an O vacancy with added H near the interface of amorphous La2O3 on amorphous SiO2, 1.8 Å into the amorphous La2O3 from interface 1 by TASK (remark: one site in one model; the passivant doesn't stay bonded at the defect; includes a wider rearrangement of the stack; an unsure charge correction; the same calculation in HSE06 missed its lab check) -> (+3/+1) charge transition level above the a-La<sub>2</sub>O<sub>3</sub> VBM 2.39 eV